Calculated properties

At the r2SCAN on HSE06 geometries level, Fe on the Ga site paired with a N vacancy (Fe<sub>Ga</sub>–V<sub>N</sub>) in gallium nitride (GaN) (charge +1, spin 5/2, about Cs symmetry, nucleus: Ga with 4 N at 1.94 to 1.97 Å, 3.18 Å from the atom with the most spin, mean of 2 alike) (remark: the isotropic part lacks core polarization; in a test radical the isotropic part was over 25% off the all-electron value) shows a ⁶⁹Ga isotropic hyperfine coupling of 8.90 MHz and a ⁶⁹Ga anisotropic hyperfine parameter b (A∥ = a + 2b) of 1.18 MHz.